β-Si3N4(0001) with surface densities of 6.0 nm⁻² for OH and 6.0 nm⁻² for NH, band of the N-H stretch of hydrogen-bonded NH bonded to two Si (one mode per cell) at the reacting site after the step O-H* + HfCl4 → O-HfCl3* + HCl, 1.5 nm² surface cell by r2SCAN+rVV10 (remark: the product may have lower forms) => average bond length for the stretching mode 1.015 Å, longitudinal Cartesian force constant between the bonded atoms 40.4 eV/Å², hydrogen-to-oxygen distance in the hydrogen bond 2.04 Å
Si(100)-(2×1) surface made up of H–Si–Si–OH dimers with all OH groups on one side of the row, band of the N-C stretch of CH2 bonded to C and N (mixed with the N-C stretch of CH3 bonded to N; the higher in wavenumber of 2 such; 2 modes per cell) at the reacting site after the step O-H* + Hf(NEtMe)4 → O-Hf(NEtMe)3* + HNEtMe, 1.2 nm² surface cell by PBEsol (remark: the product may have lower forms) => average bond length for the stretching mode 1.461 Å
hydroxylated α-cristobalite SiO2(101) (single silanols, 4.9 OH/nm²), band of the O-H stretch of OH bonded to Si (one mode per cell) at the reacting site before the step O-SiMe3* + SiH(NMe2)3 → O-SiH(NMe2)2* + SiMe3(NMe2) (earlier: SiMe3(NMe2) binds at O-H and loses NMe2 as HNMe2), 1.6 nm² surface cell by r2SCAN+rVV10 => average bond length for the stretching mode 0.963 Å, longitudinal Cartesian force constant between the bonded atoms 48.9 eV/Å²
HfO2(-111) (monoclinic, hydroxylated, terminal OH 2.3/nm², bridging OH 2.3/nm²), band of the antisymmetric Hf-O stretch of O bonded to three Hf and Ru (one mode per cell) at the reacting site after the step O-H* + Ru(EtCp)(dmpd) → O-Ru(EtCp)* + Hdmpd (dmpd = 2,4-dimethylpentadienyl), 1.3 nm² surface cell by r2SCAN+rVV10 (remark: the product may have lower forms) => average bond length for the stretching mode 2.130 Å, longitudinal Cartesian force constant between the bonded atoms 4.4 eV/Å²
adsorbate-free Ir(111), band of the antisymmetric C-H stretch of CH3 bonded to N (mixed with the C-H stretch of CH3 bonded to N; the 2nd highest in wavenumber of 3 such; 9 modes per cell) at the reacting site after the step Ti(NMe2)4 → Ti(NMe2)3* + NMe2*, 1.0 nm² surface cell by rev-vdW-DF2 (remark: the product may have lower forms) => average bond length for the stretching mode 1.107 Å
a-InGaZnO4 terminated by OH at an areal density of 6.9 nm⁻², band of the Ga-O stretch of O bonded to Ga and Mo (mixed with the Mo-O stretch of O bonded to Ga and Mo; the higher in wavenumber of 2 such; one mode per cell) at the reacting site after the step O-H* + O-MoO2Cl* → (O)2MoO2* + HCl (earlier: MoO2Cl2 binds at O-H and loses Cl as HCl), 1.2 nm² surface cell by rev-vdW-DF2 (remark: one small patch, and a learned potential made the glass; the product may have lower forms) => average bond length for the stretching mode 1.836 Å
Ru(0001) with hcp-site O at one-quarter-monolayer coverage in a (2×2) arrangement, band of the antisymmetric C-H stretch of CH3 bonded to C (mixed with the antisymmetric C-H stretch of CH2 bonded to C and Zn; the lower in wavenumber of 2 such; 3 modes per cell) at the reacting site after the step ZnEt2 → ZnEt* + Et*, 1.0 nm² surface cell by PBEsol (remark: the product may have lower forms) => average bond length for the stretching mode 1.104 Å
clean GaN(10-10) slab, band of the antisymmetric Ga-N stretch of N bonded to three Ga and Si (the higher in wavenumber of 2 such; one mode per cell) at the reacting site after the step SiMe3(NMe2) → SiMe3* + NMe2*, 1.0 nm² surface cell by PBEsol (remark: the product may have lower forms) => average bond length for the stretching mode 1.978 Å
adsorbate-free Mo(110), band of the C-C stretch of CH bonded to two C and Mo (mixed with the bend of CH bonded to two C and two Mo; the highest in wavenumber of 3 such; 2 modes per cell) at the reacting site after the step aniline → NHPh* + H* (aniline dissociates at a bond to H), 1.1 nm² surface cell by PBEsol (remark: the product may have lower forms) => average bond length for the stretching mode 1.452 Å
zinc-blende ZnS(110), with one H2S for each top Zn, a third of them split into SH and H, band of the Mo-S stretch of S bonded to Mo and Zn (one mode per cell) at the reacting site after the step S-H* + MoO2Cl2 → S-MoO2Cl* + HCl, 1.2 nm² cell by rev-vdW-DF2 (remark: the product may have lower forms) => average bond length for the stretching mode 2.260 Å